Computed values

1. Ba2CaO2I2 (space group I4/mmm): TDDFT on the F centre (PBE0, in an embedded cluster) mean energy of the F centre's absorption band by TDDFT 2.43 eV, photon energy of the lowest part of the F centre's band by TDDFT 2.39 eV, splitting of the F centre's band by TDDFT 0.07 eV
2. Li8Te3S (space group I4/mmm): TDDFT on the F centre (PBE0, in an embedded cluster) mean energy of the F centre's absorption band by TDDFT 2.32 eV, photon energy of the lowest part of the F centre's band by TDDFT 2.10 eV, splitting of the F centre's band by TDDFT 0.65 eV